At the r2SCAN level, Al substituting for Si at the coincidence interface of Si-terminated CoSi2(111) with β-Si3N4(0001) (most stable site, one solute atom per 0.49 nm², matched at 4:1 surface cells, rotated by 0°, Si3N4 strained by -1.2% and -1.2%) (remark: an idealized interface, with no sites tried inside the Si3N4) shows a shortest Al-N distance from the solute of 1.84 Å, a shortest Al-Co distance from the solute of 2.31 Å, a shortest Al-Si distance from the solute of 2.51 Å, a Bader charge of the Al solute of 2.22 e, a Hirshfeld magnetic moment of the Al solute of 0.00 μB and a Voronoi volume of the Al solute of 14.2 Å³.